PET-OMAD-S (machine-learned potential) predicts that SnGeSTe in R3m has an isotropic shear modulus μ (Hill approximation) of 23.70 GPa, an E_VRH of 59.49 GPa, an elastic stiffness c11 of 82.17 GPa, an elastic stiffness c12 of 25.56 GPa, an elastic stiffness c13 of 29.50 GPa and an elastic stiffness c33 of 45.10 GPa.
MACE-MPA-0 (machine-learned potential) predicts that YCd4SbS2O2 in P4/mmm has an isotropic shear modulus μ (Hill approximation) of 19.35 GPa, an E_VRH of 52.27 GPa, an elastic stiffness c11 of 93.90 GPa, an elastic stiffness c12 of 44.91 GPa, an elastic stiffness c13 of 31.31 GPa and an elastic stiffness c33 of 123.8 GPa.
SevenNet-0 (machine-learned potential) gives Ta2NbVO8 in C222 an isotropic shear modulus μ (Hill approximation) of 29.40 GPa, an E_VRH of 82.18 GPa, a maximum zone-centre vibrational frequency of the computational cell of 695.3 1/cm, a Poisson's ratio (Hill) of 0.398, a speed of sound (longitudinal, polycrystalline) of 5.120 km/s and a v_t (polycrystal) of 2.111 km/s.
MACE-MPA-0 (machine-learned potential) gives Ta2NbSi6 in C222 an isotropic shear modulus μ (Hill approximation) of 154.3 GPa, an E_VRH of 383.1 GPa, a Poisson's ratio (Hill) of 0.241, a speed of sound (longitudinal, polycrystalline) of 7.557 km/s, a v_t (polycrystal) of 4.415 km/s and a Debye temperature from elastic constants of 597.5 K.
r2SCAN gives InAlO3 in R32 an isotropic shear modulus μ (Hill approximation) of 96.57 GPa, an E_VRH of 251.6 GPa, an elastic stiffness c11 of 376.1 GPa, an elastic stiffness c12 of 178.7 GPa, an elastic stiffness c13 of 125.9 GPa and an elastic stiffness c33 of 318.0 GPa.
r2SCAN gives B1 CdO an isotropic shear modulus μ (Hill approximation) of 52.69 GPa, an E_VRH of 141.3 GPa, an elastic stiffness c11 of 222.5 GPa, an elastic stiffness c12 of 111.2 GPa, an elastic stiffness c44 of 50.81 GPa and a Poisson's ratio (Hill) of 0.341.
MACE-MPA-0 (machine-learned potential) gives NiCu2Al in R-3m an isotropic shear modulus μ (Hill approximation) of 58.08 GPa, an E_VRH of 151.8 GPa, an elastic stiffness c11 of 218.5 GPa, an elastic stiffness c12 of 94.05 GPa, an elastic stiffness c13 of 79.44 GPa and an elastic stiffness c33 of 237.4 GPa.
PET-MAD-S 1.6 (machine-learned potential) predicts that Ga6N3P2As in P3m1 has an isotropic shear modulus μ (Hill approximation) of 59.91 GPa, an E_VRH of 152.7 GPa, an elastic stiffness c11 of 187.2 GPa, an elastic stiffness c12 of 70.04 GPa, an elastic stiffness c13 of 65.93 GPa and an elastic stiffness c33 of 240.9 GPa.
MACE-MPA-0 (machine-learned potential) gives In4Al2B2SbAs7 in Amm2 an isotropic shear modulus μ (Hill approximation) of 22.39 GPa, an E_VRH of 59.78 GPa, a maximum zone-centre vibrational frequency of the computational cell of 392.6 1/cm, a mixing enthalpy with respect to Pmm2 In2AlBSb4 and Pmm2 In2AlBAs4 of -5.614 meV atom⁻¹, a Poisson's ratio (Hill) of 0.335 and a hardness (Vickers, empirical estimate) of 3.381 GPa.
PBEsol gives SnPbSe2 in P4/mmm (remark: doubtful) an isotropic shear modulus μ (Hill approximation) of 30.03 GPa, an E_VRH of 76.36 GPa, a Poisson's ratio (Hill) of 0.271, a speed of sound (longitudinal, polycrystalline) of 3.613 km/s, a v_t (polycrystal) of 2.024 km/s and a Debye temperature from elastic constants of 222.5 K.
MACE-MPA-0 (machine-learned potential) predicts that Sb4PO4Cl in C2/m has an isotropic shear modulus μ (Hill approximation) of 13.66 GPa, an E_VRH of 35.49 GPa and a maximum zone-centre vibrational frequency of the computational cell of 512.8 1/cm.
PET-OMat-S (machine-learned potential) gives ordered In0.5Ga0.5N in Pmn2_1 an isotropic shear modulus μ (Hill approximation) of 76.00 GPa and an E_VRH of 192.6 GPa.
PET-OMat-S (machine-learned potential) gives Cs2ZnCl4 in P2_1/m an isotropic shear modulus μ (Hill approximation) of 3.34 GPa, an E_VRH of 8.54 GPa, a maximum zone-centre vibrational frequency of the computational cell of 276.0 1/cm, a Poisson's ratio (Hill) of 0.280, a speed of sound (longitudinal, polycrystalline) of 1.910 km/s and a v_t (polycrystal) of 1.056 km/s.
PET-OMAD-S (machine-learned potential) predicts that CuSeS in Pmn2_1 has an isotropic shear modulus μ (Hill approximation) of 26.96 GPa, an E_VRH of 73.04 GPa, a maximum zone-centre vibrational frequency of the computational cell of 371.3 1/cm and a mixing enthalpy with respect to Pnnm CuS2 and Pnnm CuSe2 of 17.00 meV atom⁻¹.
PET-OMAD-S+D3(BJ) (machine-learned potential) predicts that In4AlGa3S3Se5 in Pm has an isotropic shear modulus μ (Hill approximation) of 17.92 GPa, an E_VRH of 46.22 GPa, a maximum zone-centre vibrational frequency of the computational cell of 383.5 1/cm, a mixing enthalpy with respect to Pm In4Ga4S3Se5 and Pm In4Al4S3Se5 of -0.260 meV atom⁻¹ and a Poisson's ratio (Hill) of 0.289.
SevenNet-l3i5 (machine-learned potential) gives Ba3SrZr4O12 in Pm an isotropic shear modulus μ (Hill approximation) of 77.70 GPa, an E_VRH of 197.2 GPa, a maximum zone-centre vibrational frequency of the computational cell of 776.5 1/cm, a mixing enthalpy with respect to Pnma SrZrO3 and Pnma BaZrO3 of 9.027 meV atom⁻¹, a Poisson's ratio (Hill) of 0.269 and a speed of sound (longitudinal, polycrystalline) of 6.514 km/s.